DFT results

Within r2SCAN meta-GGA, the (100) face of B19 RhMo (6.6 Å film) is found to have a calculated bandgap energy of 0.00 eV. In the lab, bulk RhMo (phase not stated) shows a band gap of 0 eV (a metal, no gap). Within r2SCAN meta-GGA, a (010) film of RbAg2Cl3 (about 8 Å thick (on the ordered crystal's own axes), with Au for the outermost Ag) is found to have a calculated bandgap energy of 1.24 eV. Within HSEsol, BaAs2Te2Se6 (space group P-1) is found to have a calculated bandgap energy of 1.21 eV. The (11-20) surface of Pd2NiAu (space group R-3m) (4.1 Å film) was studied in r2SCAN+rVV10, where its calculated bandgap energy equals 0.00 eV. Within HSE06 hybrid DFT, the (11-20) surface of BaPdZnAl (space group R3m) (10.9 Å film) is found to have a calculated bandgap energy of 0.00 eV. Within HSE06 hybrid DFT, CuIn2 intermetallic (space group Fm-3m) is found to have a calculated bandgap energy of 0.00 eV. Au2Ag8Zn (space group C2/m) was studied in HSE06 hybrid DFT, where its calculated bandgap energy equals 0.00 eV. A sheet of Ac2SiBr2 (space group P-3m1) (2 layers) was studied in HISS, where its calculated bandgap energy equals 1.02 eV. Within MS-B86bl, a sheet of Zr2WTiTe8 (space group C2/m) (1 layer) is found to have a calculated bandgap energy of 0.00 eV. Within LMBJ, In2AlGa2P4As (space group Cm) is found to have a calculated bandgap energy of 1.93 eV. Within mBJ+SOC, ZrRhSb (space group F-43m) is found to have a calculated bandgap energy of 1.17 eV. Within HSE06 hybrid DFT, the (100) face of gallium arsenide (GaAs) (space group P42/mnm) (10.4 Å film) is found to have a calculated bandgap energy of 1.63 eV. Experimentally, bulk GaAs (cubic, F-43m) has a band gap of 1.35 eV. The (001) face of tantalum niobium oxide (TaNb3O8) (space group Immm) (7.0 Å film) was studied in optPBE-vdW, where its calculated bandgap energy equals 0.00 eV. Within r2SCAN meta-GGA, the (100) face of ZnNa2SiSe4 (space group I-4) (10.0 Å film) is found to have a calculated bandgap energy of 2.78 eV. Within HISS, the (100) face of Ru5Pt4 intermetallic (space group I4/mmm) (8.1 Å film) is found to have a calculated bandgap energy of 0.00 eV. Within HSE06 hybrid DFT, Hf2FeCu intermetallic (space group Fm-3m) is found to have a calculated bandgap energy of 0.00 eV.